Calculated properties

CoSi2 in Fm-3m, P migration by the interstitial mechanism, at rest P takes a site of Co and pushes that atom out, at the highest saddle for diffusion in three dimensions, P next to 3 Si and 3 Co, host Si displaced off the lattice sites by r²SCAN (remark: rough, from a coarse k-mesh) => defect relaxation volume 17.3 Å3
ZB gallium arsenide, O-H pair (O_{As}–H_{i}), charge 0, C3v symmetry, atom: the defect's O, with 3 Ga and 1 H as neighbours by r²SCAN (remark: the cell may be too small) => on-site force constant along the stiffest axis (all other atoms fixed) 9.57 eV/Å², on-site force constant along the intermediate principal axis (all other atoms fixed) 9.55 eV/Å², on-site IFC (softest axis, other atoms fixed) 4.60 eV/Å²
α-cristobalite SiO2(101) with a single-silanol surface concentration of 4.9 × 10¹⁴ cm⁻², reaction O-H* + TiCp(NMe2)3 → O-Ti(C5H5)(NMe2)2* + HNMe2 (first ligand exchange), cell area 1.63 nm² by RPBE//r2SCAN+rVV10 (remark: not checked against measurements; includes a rearrangement after desorption) => energy of desorption of the volatile reaction product -1.33 eV
monoclinic HfO2(-111) hydroxylated to 2.3 bridged and 2.3 terminal OH groups/nm², O atom (bonded to C, and to Hf of the surface; one of 2 alike) of intact adsorbed Cr(CO)6, surface concentration Γ = 0.76 nm⁻² by r2SCAN on r2SCAN+rVV10 geometries (remark: a bond of the surface opens) => O Bader charge (ground state) -1.24 e, O Bader charge (core-hole state, incl. hole charge) -0.76 e, Bader electron gain ΔN of the adsorbate in response to core ionization (overestimates the transferred charge) 0.16, highest minus lowest initial-state O 1s core-level shift (CLS) among like atoms 0.07 eV
HfAl3 in I4/mmm, no. 139, free-standing [100] nanowire (d = 0.47 nm), D022, Al3Hf per repeat unit, i.e. 4 atoms by PBEsol on rescaled r2SCAN geometries (remark: functionals differ widely on its moments) => maximum atomic magnetic moment 0.12 Bohr magnetons, minimum local magnetic moment (negative if antiparallel to the largest) 0.01 Bohr magnetons, signed sum of atomic magnetic moments in the 4-atom cell 0.19 Bohr magnetons
5-atom zinc nucleus on the clean InP(110) surface, lowest in energy among the flat-lying isomers by r2SCAN+rVV10 (remark: the flat form isn't level) => minimum Zn-Zn interatomic distance in the cluster 2.34 angstrom, d_min to surface P 2.29 angstrom, sum of the Bader charges of the cluster atoms 0.86 e, Σm_Hirshfeld over the cluster atoms (spin only) 0.0 Bohr magnetons, adhesion energy of the cluster to the support, without cluster relaxation energy (positive = attractive) 5.28 eV
m-zirconia, substitutional Mo on the Zr site, charge +1, spin 1/2, about C1 symmetry, nucleus: Zr with 7 O at 2.03 to 2.28 Å, 3.32 Å from the atom with the most spin by HSE06 (remark: hardly checked against measurements for such a metal; the isotropic part is numerically unsure by about 3 MHz; the isotropic part lacks core polarization) => ⁹¹Zr hyperfine interaction tensor eigenvalue closest to zero -4.46 MHz, ⁹¹Zr principal hyperfine coupling constant of intermediate magnitude -4.93 MHz, largest-magnitude principal value of the ⁹¹Zr hyperfine tensor -6.53 MHz
PH3 adsorbed at the bare (100) facet of ZrN, molecular adsorption, coverage 0.73 nm⁻² by vdW-DF2 (remark: the same calculation in r2SCAN+rVV10 missed its lab check; the program warned about an electronic state) => adsorbate binding energy Eb (more negative = stronger binding) -0.60 eV
ZrSiO4 (zirconium silicate) in I4_1/amd, no. 141, O monovacancy, net magnetization 1 μB (q = +1), 0 μB (q = 0) by r²SCAN (remark: one charge is never the lowest (negative U); such barriers missed their lab check, and real ones can be far lower) => classical barrier to electron trapping by the defect in charge state +1, from configuration-coordinate curves 0.69 eV, Marcus activation energy for electron capture by the defect in charge state +1 0.56 eV, classical activation energy for hole capture at charge 0, from the CC diagram 0.19 eV, nonradiative hole capture barrier in the Marcus approximation, charge state 0 before capture 0.17 eV
CH3O adsorbed on Ru(0001) precovered with 1.3 dmpd per nm², 1.59 nm² cell, dmpd: 2,4-dimethylpentadienyl by r2SCAN+rVV10//rev-vdW-DF2 (remark: the same calculation in rev-vdW-DF2 missed its lab check on clean surfaces) => ΔEf (vs. CH4(g), H2O(g), H2(g)) 0.46 eV
4H-silicon carbide in P6_3mc, no. 186, substitutional vanadium on the Si site next to a F interstitial, 4H polytype, charge -2, spin 1, on the hexagonal site of Si, about Cs symmetry, nucleus: Si with 4 C at 1.84 to 1.89 Å, 3.08 Å from the atom with the most spin, mean of 3 alike by HSE06 (remark: the isotropic part lacks core polarization) => ²⁹Si HFC Axx (principal value of smallest magnitude) -13.9 MHz, median-magnitude eigenvalue of A(²⁹Si) -14.0 MHz, largest-magnitude principal component of A(²⁹Si) -16.5 MHz
zinc-blende cadmium telluride in F-43m, no. 216, substitutional Ti on the Cd site, lowest formation energy configuration for each q by HSE06 (remark: not checked against measurements) => lowest eigenvalue of the elastic dipole tensor in charge state +1, with the Fermi level at the VBM (positive for lattice expansion) -0.3 eV, intermediate principal value of the force dipole tensor (elastic dipole, positive for dilation of the crystal) in the +1 charge state, EF at the valence band top -0.3 eV, largest principal value of the elastic dipole tensor in charge state +1 with the Fermi level at the VBM (positive for lattice expansion) 0.3 eV
hexagonal gallium nitride, substitutional Ru on the Ga site, charge -1, spin 2, about Cs symmetry, nucleus: N with 3 Ga at 1.90 Å and 1 Ru at 2.13 Å, 2.13 Å from the atom with the most spin by r2SCAN on HSE06 geometries (remark: the ground state is unsure) => e²Qq/h (¹⁴N) -0.96 MHz, integrated spin magnetization in the atom's Voronoi volume 0.169 electrons
additional N atom in a-W64B20N16, in one cell, at the highest saddle of the easiest endless path, with nearby atoms B 1.47, B 1.48, W 2.13, W 2.14, W 2.31 Å away by r²SCAN (remark: a learned potential made the glass) => AIM charge of N -2.02 e, estimated nitrogen partial volume v_N 5.9 Å3, largest shift in a host atom's position (one tungsten atom) 0.52 angstrom
Al0.75Sc0.25N in the NaCl (B1) structure containing 4.17% calcium and 4.17% hafnium on the metal sites, zero stress, one Al32Sc12Hf2Ca2N48 special quasirandom structure (SQS) by LDA (remark: the same calculation in HSE06 missed its lab check) => computed E_gap (counting any defect levels) 1.09 eV
a Ge dangling bond (backed by two Ge and one Si) near the interface of SiO2 on relaxed Si0.25Ge0.75(001), 0.5 Å into the Si0.25Ge0.75 from interface 2, total charge 0, reaction: Ge• + HF → Ge-F + H by LC-ωPBE (remark: one path at one site in one model; the released atom ends up bonded, not free; not checked against measurements) => energy of the reaction-path starting point relative to the neutral dangling bond and HF at infinite separation 0.01 eV, relative energy of the transition state (zero: separated neutral dangling bond and HF gas molecule) 1.43 eV, FS energy referenced to the separated reactants, neutral dangling bond and gas-phase HF -0.29 eV